Q: What does DFT (r2SCAN) give for Ba1 Ni2 Sb2 [C2/m, monoclinic]?
A: The calculated band gap is 0.00 eV.

Task: estimate the hybrid DFT (HSE06) result for Hf2 S6 Sn1 [P3̄m1, trigonal].
Answer: calculated band gap 1.88 eV

Task: estimate the hybrid DFT (HSE06) result for Cl13 Cs3 Hf2 Li2 [C2, monoclinic].
Answer: calculated band gap 4.33 eV

Task: estimate the DFT-PBE result for Ge1 Mn6 Nb6 [R3̄m, rhombohedral].
Answer: calculated band gap 0.00 eV

Q: What does r2SCANh give for Be1 Cu1 Li1 S2 [Fdd2, orthorhombic]?
A: The calculated band gap is 2.93 eV.

Q: What does DFT-PBE give for Br1 K1 O3 [R3m, rhombohedral]?
A: The calculated band gap is 3.99 eV.

Q: What does hybrid DFT (HSE06) give for Pb2MgTeO6 [R-3]?
A: The calculated band gap is 4.09 eV.

Task: estimate the an optimally tuned hybrid with spin-orbit coupling result for CsPaO3 [Pm-3m].
Answer: calculated band gap 4.44 eV